DFT results

compound; symmetry; system; method; remark; result
Al₂CO; Pna2₁, no. 33; temperature: 300 K; r²SCAN; -; "cubic force at classical thermal amplitudes (% of harmonic) 13; 100 × τ_4ph⁻¹/τ_total⁻¹ for heat-carrying modes 6; off-diagonal contribution to lattice thermal conductivity in percent 2"
GaCr₃; Pm3̄n, no. 223; -; r²SCAN; -; "directionally averaged linear thermal expansion coefficient αL at 100 K 8.8 ppm/°C; directionally averaged linear thermal expansion coefficient αL at 200 K 13.2 ppm/°C; directionally averaged linear thermal expansion coefficient αL at 300 K 14.3 ppm/°C; directionally averaged linear thermal expansion coefficient αL at 400 K 14.8 ppm/°C; directionally averaged linear thermal expansion coefficient αL at 500 K 15.0 ppm/°C; directionally averaged linear thermal expansion coefficient αL at 700 K 15.1 ppm/°C"
3R-MoTe₂; -; -; r2SCAN+rVV10 and r2SCAN; -; "position of the strongest infrared absorption band 238 cm^-1; infrared intensity IIR of the strongest IR-active phonon 269 km/mol; total intensity of the IR-active modes 296 km/mol; highest infrared-active longitudinal optical mode frequency 293 cm^-1"
Bi₆Sr₄O₁₉; I23, no. 197; conduction-band electrons; HSE06 + spin-orbit coupling; -; "highest power factor normalised by the relaxation time at 300 K 2.5 ×10¹⁰ W/(m K² s); highest power factor normalised by the relaxation time at 600 K 6.8 ×10¹⁰ W/(m K² s); highest power factor normalised by the relaxation time at 900 K 12 ×10¹⁰ W/(m K² s)"
Y₂GeO₅; Pnma, no. 62; hole carriers; HSE06 + spin-orbit coupling; -; "Seebeck coefficient (1e+18 cm⁻³ doping, 900 K) 814 μV/K; Seebeck coefficient (1e+19 cm⁻³ doping, 900 K) 615 μV/K; Seebeck coefficient (1e+20 cm⁻³ doping, 900 K) 416 μV/K; Seebeck coefficient (1e+21 cm⁻³ doping, 900 K) 214 μV/K"
Nd₂LiHO₃; Immm, no. 71; temperature: 300 K; r²SCAN; -; "cubic force at classical thermal amplitudes (% of harmonic) 14; 100 × τ_4ph⁻¹/τ_total⁻¹ for heat-carrying modes 20; off-diagonal contribution to lattice thermal conductivity in percent 7"
InAlB₂O₆; R3̄, no. 148; hole carriers; r2SCAN + spin-orbit coupling; -; "highest power factor normalised by the relaxation time at 300 K 33 ×10¹⁰ W/(m K² s); highest power factor normalised by the relaxation time at 600 K 51 ×10¹⁰ W/(m K² s); highest power factor normalised by the relaxation time at 900 K 55 ×10¹⁰ W/(m K² s)"
GaMnY₃S₇; P6₃, no. 173; -; r2SCAN and HSE06; signs depend on the cell's orientation; "piezoelectric polarisation per unit strain, e14 0.04 C/m2; piezoelectric polarisation per unit strain, e15 0.03 C/m2; piezoelectric polarisation per unit strain, e31 -0.11 C/m2; piezoelectric polarisation per unit strain, e33 -1.21 C/m2"